Simulation summary

Crystal & Space group & System & Theory & Remark & Defect formation energy [eV] \\
\hline
Al₆NiCo₃Ru₂ & Pmmm, orthorhombic & neutral Al vacancy (next to 6 Al, 4 Co, 2 Ni and 2 Ru), 24-site supercell, all Δμ = 0 relative to the elemental phases & SevenNet-0 (machine-learned potential) & - & 3.38 \\
Pt₆Ca₂Si₃ & P31m, trigonal & neutral Pt vacancy (10-fold site), 33-site supercell, all Δμ = 0 relative to the elemental phases & r2SCAN+SOC & - & 1.52 \\
Cs2PbPdCl6 & Fm-3m & neutral Pb-on-Pd antisite, 40-atom cell, from the pure elements & r²SCAN & - & -1.64 \\
ZnHgCdTe₃ & P3m1, trigonal & neutral Zn-on-Hg antisite defect (site 1 of 2), 36-site supercell, all Δμ = 0 relative to the elemental phases & vdW-DF-cx & doubtful: it includes the strain energy of another functional's geometry & -0.36 \\
Cu3GeTe4 & I-42m & neutral Cu vacancy (site 1 of 2), 32-atom cell, from the pure elements & GGA-PBEsol & - & 0.63 \\
FeMnSi & P3m1, trigonal & neutral Si-on-Fe antisite defect (next to 2 Mn and 6 Si), 36-site supercell, all Δμ = 0 relative to the elemental phases & r²SCAN & not the ground state; doubtful & 1.50 \\
SnGeTe₂ & Pm, monoclinic & neutral Te vacancy (site 4 of 4), 32-site supercell, all Δμ = 0 relative to the elemental phases & GGA-PBEsol & doubtful & 1.75 \\
NbRuNiAl & I-4m2 & neutral Ru-on-Nb antisite, 32-atom cell, from the pure elements & PET-OMat-S (machine-learned potential) & - & 0.64 \\
SnIn₂SrO₆ & R3, rhombohedral & neutral In vacancy (site 2 of 2), 40-site supercell, all Δμ = 0 relative to the elemental phases & GGA-PBEsol & - & 7.99 \\
AlGaIn₄N₆ & P3, trigonal & neutral N vacancy (next to 1 Ga and 3 In), 36-site supercell, all Δμ = 0 relative to the elemental phases & MACE-MPA-0 (machine-learned potential) & - & 1.23 \\
TaSn3S2Se6 & P3m1 & neutral Ta vacancy, 48-atom cell, from the pure elements & LDA & doubtful: it includes the strain energy of another functional's geometry & 2.86 \\
ZnAu₅Pd₂ & Pbam, orthorhombic & neutral Zn vacancy, 32-site supercell, all Δμ = 0 relative to the elemental phases & MACE-MPA-0 (machine-learned potential) & - & 1.55 \\
Sr₂CuO₂Cl₂ (strontium copper oxychloride) & I4/mmm, tetragonal & neutral O vacancy, 35-site supercell, all Δμ = 0 relative to the elemental phases & GGA-PBEsol & - & 2.72 \\
In3AlP2Sb2 & Amm2 & neutral Al-on-In antisite (site 2 of 2), 32-atom cell, from the pure elements & r2SCAN+SOC & doubtful: it includes the strain energy of another functional's geometry & -0.30 \\
Rh₃MgB & Pm3̄m, cubic & neutral B vacancy, 35-site supercell, all Δμ = 0 relative to the elemental phases & GGA-PBEsol & - & 1.11 \\
BiRhMg₂O₆ & R3, rhombohedral & neutral Bi vacancy, 40-site supercell, all Δμ = 0 relative to the elemental phases & r²SCAN & - & 6.28 \\
AlInMgO₄ & Cm, monoclinic & neutral O self-interstitial, 28-site supercell, all Δμ = 0 relative to the elemental phases & r²SCAN & - & 1.50 \\
Al₇Ag₅ & Pm, monoclinic & neutral C interstitial, Al-rich environment, 24 atoms per supercell & vdW-DF3-opt2 & doubtful: it includes the strain energy of another functional's geometry & 1.37 \\
Mo₃TiS₅Se₃ & Cm, monoclinic & neutral S-on-Mo antisite defect (site 2 of 3), 24-site supercell, all Δμ = 0 relative to the elemental phases & r2SCAN+D3(BJ) & - & 5.93 \\
Ti₅Ge₃ & Fmmm, orthorhombic & neutral Ti vacancy (11-fold site), Ti-rich environment, 32 atoms per supercell & r2SCAN+D3(BJ)-ATM & - & 2.73 \\
Sc₈Si₃Te₄Se & R3̄m, rhombohedral & neutral Sc vacancy (next to 3 Si and 3 Te), 32-site supercell, all Δμ = 0 relative to the elemental phases & GGA-PBEsol & - & 3.79 \\
Ru₃Sc₃Ge₂Si & P6̄2m, hexagonal & neutral Sc-on-Ru antisite defect, 27-site supercell, all Δμ = 0 relative to the elemental phases & rev-vdW-DF2 & doubtful: it includes the strain energy of another functional's geometry & 1.23 \\
Ga₄Pt₃RuY₂ & P4̄m2, tetragonal & neutral Pt-on-Ga antisite defect (site 1 of 3), 30-site supercell, all Δμ = 0 relative to the elemental phases & HSE & doubtful: it includes the strain energy of another functional's geometry & 0.64 \\
TiHf₅C₂N₄ & P3̄m1, trigonal & neutral Hf vacancy (site 3 of 3), 36-site supercell, all Δμ = 0 relative to the elemental phases & GGA-PBEsol & - & 2.52 \\
ScPbIO6 & P312 & neutral F interstitial, 27-atom cell, from the pure elements & SevenNet-l3i5 (machine-learned potential) & - & -1.53 \\
Pt₁₂ScMg₃ & P4/mmm, tetragonal & neutral Mg-on-Pt antisite defect (site 5 of 5), 32-site supercell, all Δμ = 0 relative to the elemental phases & r2SCAN-L & doubtful: it includes the strain energy of another functional's geometry & -1.07 \\
Bi₂PtSe & R3̄m, rhombohedral & neutral Se vacancy, 28-site supercell, all Δμ = 0 relative to the elemental phases & r²SCAN & - & 0.84 \\
GaAgPdPt & P4mm, tetragonal & neutral Ag-on-Pt antisite defect, 32-site supercell, all Δμ = 0 relative to the elemental phases & optB88-vdW & doubtful: it includes the strain energy of another functional's geometry & 0.89 \\
Cu₅PtSc₆ & Cmmm, orthorhombic & neutral Pt-on-Cu antisite defect (site 1 of 3), 36-site supercell, all Δμ = 0 relative to the elemental phases & HSE & doubtful: it includes the strain energy of another functional's geometry & -2.42 \\
Hf3Sn2S3Se7 & P3m1 & neutral S-on-Sn antisite (site 2 of 2), 45-atom cell, from the pure elements & rVV10 & - & 1.73 \\
CsH₄AlO₂F₄ & C2/c, monoclinic & neutral H vacancy (site 2 of 2), 24-site supercell, all Δμ = 0 relative to the elemental phases & MS1 & doubtful: it includes the strain energy of another functional's geometry & 3.10 \\
K₂Sb₂SeTe₃ & P1, triclinic & neutral Te-on-Se antisite defect, 32-site supercell, all Δμ = 0 relative to the elemental phases & GGA-PBEsol & - & 0.41 \\